## cubic Ag3Te [Pm-3m, No. 221]
r²SCAN results
calculated bandgap: 0.00 eV

## wurtzite zinc oxide [P6_3mc, No. 186], sheared by +5.4% between the [1-100] and [11-20] axes
r2SCANh results
calculated bandgap: 2.05 eV
experiment: unstrained ZnO (adamantine, P63mc): band gap 3.3 eV (300 K)

## rhombohedral La6MoO12 [R-3, No. 148]
MS-B86bl results
calculated bandgap: 2.71 eV

## monoclinic K6H4IBr [C2/m, No. 12]
HSE06 results
calculated bandgap: 4.63 eV

## monoclinic Pb2ZnSn3S6 [C2/m, No. 12], fixed Pb2CdSn3S6 cell
HSEsol results
calculated bandgap: 0.74 eV

## CaSnSe2 [R-3m]
HSE06 results
calculated bandgap: 1.48 eV

## rhombohedral Pb3Si5Ge8 [R3m, No. 160], fixed Sn3Si5Ge8 cell
HSE06 results
calculated bandgap: 0.00 eV

## trigonal VInPF6 [P3, No. 143]
HSE06 results
calculated bandgap: 3.62 eV